- hcp Al, at a pressure of 5 GPa: HSE06 calculated bandgap 0.00 eV; vs expt.: Al (phase not stated) at ambient pressure: band gap 0 eV (a metal, no gap)
- trigonal Al6 B1 In1 N8 (P3m1): SCAN (remark: doubtful: it includes the strain energy of another functional's geometry) enthalpy of formation -1.20 eV per atom
- C12H10N2Te2 (P1), at 3 GPa: PET-OMAD-S+D3(BJ) (machine-learned potential) average volume per atom 9.5 Å3/atom
- Mg2BiSbO6 (R-3): MACE-MPA-0 (machine-learned potential) average volume per atom 13.0 Å3/atom
- RaSr2Hg6As6 (P-31m): r²SCAN (remark: doubtful) density of states within about 0.4 eV of the Fermi energy 0.091 states/eV per atom
- monoclinic Au2 La1 Pt1 (C2/c), under uniaxial strain of +0.8% in the [100] direction: r²SCAN average volume per atom 21.7 Å3/atom
- orthorhombic Be1 Ge1 Te4 Tl2 (Fmm2): PET-MAD-S 1.6 (machine-learned potential) average volume per atom 30.3 Å3/atom
- B2 IrAl (Pm-3m): GW (G₀W₀@PBE) density of states within about 0.2 eV of the Fermi energy 0.241 states/eV per atom
- tetragonal Ag4 In3 (I4/mmm), at a pressure of 20 GPa: r²SCAN volume change -15.82 %
- monoclinic Ba4 O5 Sr1 (C2/m): rigid-ion Morse (force field) isotropic shear modulus μ (Hill approximation) 30.97 GPa, isotropic Young's modulus in the Voigt–Reuss–Hill (VRH) scheme 79.25 GPa, ν_VRH 0.279, longitudinal sound speed in the polycrystalline material 4.122 km/s, polycrystalline shear wave velocity 2.281 km/s, Debye temperature (elastic) 278.8 K
- trigonal Ge1 S1 Se3 Sn1 (P3m1), (0001) plane strained biaxially by +0.8%: rev-vdW-DF2 average volume per atom 23.8 Å3/atom
- monoclinic Bi1 Co2 In2 Ni2 Sb1 (Pm): PBEsol+DMFT highest long-lived on-site d-electron moment in the paramagnetic (PM) phase 0.236 μB, maximum equal-time d-shell moment 1.410 μB, QP mass enhancement 1.409